[HSE06] Nb2TaMo3 (space group P4mm, tetragonal): bulk modulus = 234 GPa
[BEEF-vdW] Sc2Te3 (space group C2/c), at 6 GPa: density of states within about 0.2 eV of the Fermi level = 0.101 states/eV per atom